First-principles data

crystal & case & theory & remark & thermodynamic transition level ε(+6/+5) relative to the β-Ga2O3 VBM [eV] \\
\hline
C on O's site near the interface of amorphous SiO2 on β-Ga2O3(-201) & 3.2 Å into the β-Ga2O3 from interface 1 & HSE06 & one site in one model; a metastable level; includes a wider rearrangement of the stack; an unsure charge correction; its depth differs with its charge; this method missed its lab check & 3.70 \\